Simulation summary

Crystal & System & Functional & Remark & Result \\
\hline
bare Cu(111) & ordered monolayer of C6H6O (R-OH → RO* + ½ H2, R = phenyl) & r2SCAN+rVV10 on rev-vdW-DF2 geometries & this kind of calculation missed its lab check & packing density with the lowest energy per molecule (out of 3.64, 4.55 and 5.21) 4.55 molecules/nm² \\
W(110) (clean surface) & ordered monolayer of the phosphonic acid C12H11O3P (R-PO(OH)2 → RPO3H* + ½ H2, R = biphenyl-4-yl) & r2SCAN+rVV10 on rev-vdW-DF2 geometries & this kind of calculation missed its lab check & packing density with the lowest energy per molecule (out of 3.54, 4.04 and 4.72) 4.72 molecules/nm² \\
unfunctionalized Cu2O(111) & ordered monolayer of the thiol C6HF5S (R-SH → RS* + H*, R = pentafluorophenyl, H* on a surface anion) & r2SCAN+rVV10 on rev-vdW-DF2 geometries & this kind of calculation missed its lab check; a non-stoichiometric surface may be more stable; at one density or more, the molecules pull a cation off the surface, and may etch it; at one density or more, includes a rearrangement of the surface & packing density with the lowest energy per molecule (out of 2.15 and 3.23) 2.15 molecules/nm² \\
bare α-Al2O3(0001) & ordered monolayer of the carboxylic acid C11H5F17O2 (R-COOH → RCOO* + H*, R = 1H,1H,2H,2H-perfluorodecyl, H* on a surface anion) & r2SCAN+rVV10 on rev-vdW-DF2 geometries & this kind of calculation missed its lab check; at one density or more, includes a rearrangement of the surface; at one density or more, a surface atom has sunk, which raises the work function, and another form may be as low & packing density with the lowest energy per molecule (out of 2.04, 2.56 and 3.41) 2.04 molecules/nm² \\
bare monoclinic WO3(001) substrate & ordered monolayer of the thiol C12H26S (R-SH → RS* + H*, R = dodecyl, H* on a surface anion) & rev-vdW-DF2 & this kind of calculation missed its lab check; at one density or more, protons moved, so the layer isn't quite the equation's product & packing density with the lowest energy per molecule (out of 1.84 and 3.69) 3.69 molecules/nm² \\
bare monoclinic HfO2(001) & ordered monolayer of the carboxylic acid C5H10O2 (R-COOH → RCOO* + H*, R = butyl, H* on a surface anion) & BEEF-vdW on rev-vdW-DF2 geometries & this kind of calculation missed its lab check; at one density or more, includes a rearrangement of the surface & packing density with the lowest energy per molecule (out of 2.53 and 3.79) 2.53 molecules/nm² \\
Mo(110) (clean surface) & ordered monolayer of the carboxylic acid C7H6O2 (R-COOH → RCOO* + ½ H2, R = phenyl) & BEEF-vdW on rev-vdW-DF2 geometries & this kind of calculation missed its lab check; at one density or more, a carboxylate has bent over, and binds through its carbon too & packing density with the lowest energy per molecule (out of 3.58, 4.09 and 4.77) 3.58 molecules/nm² \\